Computed values

Within HSE06, monoclinic Ti<sub>2</sub>NbC [C2/m] (remark: doubtful: it includes the strain energy of another functional's geometry) is found to have a ΔH<sub>f</sub> of -0.51 eV/atom. Within PBEsol, W2Co [I4/mcm] is found to have a ΔH<sub>f</sub> of -0.02 eV/atom. tetragonal ZrMnGe<sub>2</sub> [P4/nmm] was studied in HSE06 (remark: doubtful: it includes the strain energy of another functional's geometry), where its ΔH<sub>f</sub> equals -0.47 eV/atom. Within SevenNet-l3i5 (machine-learned potential), CoSb2-type iridium pernitride is found to have a ΔH<sub>f</sub> of 0.40 eV/atom. Ti4TaN4 [I4/m] was studied in HSE06 (remark: doubtful: it includes the strain energy of another functional's geometry), where its ΔH<sub>f</sub> equals -1.63 eV/atom. Within SevenNet-l3i5 (machine-learned potential), monoclinic Au<sub>4</sub>Ag<sub>3</sub>Cd<sub>2</sub> [C2/m] is found to have a ΔH<sub>f</sub> of -0.13 eV/atom. orthorhombic indium monotelluride (InTe) [Pnnm] was studied in HSE06 (remark: doubtful: it includes the strain energy of another functional's geometry), where its ΔH<sub>f</sub> equals -0.33 eV/atom. When InTe (I4/mcm) is measured, the formation enthalpy is -17.2 kcal/mol (298 K). MnP-type rhodium monoarsenide was studied in PBEsol, where its ΔH<sub>f</sub> equals -0.49 eV/atom. tetragonal Pb<sub>4</sub>SnS<sub>5</sub> [I4/m] was studied in r2SCAN, where its ΔH<sub>f</sub> equals -0.63 eV/atom. orthorhombic Pt<sub>3</sub>Si was studied in r²SCAN+rVV10 (remark: doubtful: it includes the strain energy of another functional's geometry), where its ΔH<sub>f</sub> equals -0.52 eV/atom. In the lab, Pt3Si (phase not stated) shows a formation enthalpy of -211 kJ/mol (298 K). Within r2SCAN, monoclinic Ga<sub>6</sub>Al<sub>2</sub>P<sub>4</sub>Sb<sub>3</sub>As [Cm] is found to have a ΔH<sub>f</sub> of -0.38 eV/atom. Within MS-PBEl, orthorhombic NbCoP [Pnma] (remark: doubtful: it includes the strain energy of another functional's geometry) is found to have a ΔH<sub>f</sub> of -0.88 eV/atom. Within PBEsol, monoclinic Ga<sub>8</sub>Al<sub>3</sub> [C2/m] is found to have a ΔH<sub>f</sub> of 0.02 eV/atom. orthorhombic VIr<sub>5</sub> [Cmmm] was studied in vdW-DF-C09 (remark: doubtful: it includes the strain energy of another functional's geometry), where its ΔH<sub>f</sub> equals -0.33 eV/atom. monoclinic BaSrY<sub>2</sub>F<sub>10</sub> [C2/m] was studied in r2SCAN, where its ΔH<sub>f</sub> equals -4.27 eV/atom. Within PET-OMat-S (machine-learned potential), orthorhombic TiTa<sub>5</sub>NiPt [Pmm2] is found to have a ΔH<sub>f</sub> of -0.28 eV/atom. orthorhombic Cs<sub>2</sub>AlH<sub>3</sub>F<sub>2</sub> [Amm2] was studied in LDA (remark: doubtful: it includes the strain energy of another functional's geometry), where its ΔH<sub>f</sub> equals -1.58 eV/atom. orthorhombic Cu<sub>8</sub>GaSiGe [Imm2] was studied in r2SCAN, where its ΔH<sub>f</sub> equals -0.02 eV/atom. A freestanding sheet of hexagonal niobium ditelluride (NbTe<sub>2</sub>) [P6<sub>3</sub>/mmc] (1 layer) was studied in r2SCAN (remark: doubtful: it includes the strain energy of another functional's geometry), where its ΔH<sub>f</sub> equals -0.48 eV/atom. Within r2SCAN, tetragonal Nb<sub>2</sub>VAu<sub>2</sub> [I4/mmm] is found to have a ΔH<sub>f</sub> of -0.15 eV/atom. Within r2SCAN, Cs2TaCl6 [P-3m1] is found to have a ΔH<sub>f</sub> of -1.91 eV/atom. Measurements on Cs2TaCl6 (Fm-3m) find a formation enthalpy of -1711 kJ/mol (single crystal, 298 K). Within r²SCAN+rVV10+SOC, ScAgTe2 [R3m] (remark: doubtful: it includes the strain energy of another functional's geometry) is found to have a ΔH<sub>f</sub> of -0.91 eV/atom. monoclinic ordered GeS<sub>0.25</sub>Se<sub>0.75</sub> [P2<sub>1</sub>/m] was studied in LDA (remark: doubtful: it includes the strain energy of another functional's geometry), where its ΔH<sub>f</sub> equals -0.20 eV/atom. Within HSE06, monoclinic FeIr<sub>2</sub> [C2/m] (remark: not the ground state; doubtful: it includes the strain energy of another functional's geometry) is found to have a ΔH<sub>f</sub> of -0.13 eV/atom. Within PET-MAD-S 1.6 (machine-learned potential), hexagonal Sc<sub>6</sub>PtTe<sub>2</sub> [P-62m] is found to have a ΔH<sub>f</sub> of -0.99 eV/atom. Within PET-MAD-S 1.6 (machine-learned potential), monoclinic TaNbAsP [Cm] is found to have a ΔH<sub>f</sub> of -0.88 eV/atom. Within OFR2, hexagonal Zr<sub>4</sub>RuAlC<sub>2</sub> [P-6m2] (remark: doubtful: it includes the strain energy of another functional's geometry) is found to have a ΔH<sub>f</sub> of -0.65 eV/atom. Within LDA, monoclinic ordered Al<sub>0.5</sub>Ga<sub>0.5</sub>Se [Cm] is found to have a ΔH<sub>f</sub> of -0.63 eV/atom. tetragonal gadolinium ditelluride (GdTe<sub>2</sub>) [P4/nmm] was studied in r2SCAN (remark: doubtful: it includes the strain energy of another functional's geometry), where its ΔH<sub>f</sub> equals -1.35 eV/atom. Within r²SCAN+D3(BJ), monoclinic WSeTe [C2/m] is found to have a ΔH<sub>f</sub> of -0.35 eV/atom. Within SevenNet-0 (machine-learned potential), tetragonal MoPtNi<sub>2</sub> [I-4m2] (remark: doubtful: it relaxed to a cell whose proportions differ from the given one's by over 8%) is found to have a ΔH<sub>f</sub> of -0.28 eV/atom. orthorhombic ordered Ta<sub>0.5</sub>Nb<sub>1.5</sub>C [Pmn2<sub>1</sub>] was studied in r²SCAN+rVV10, where its ΔH<sub>f</sub> equals -0.66 eV/atom.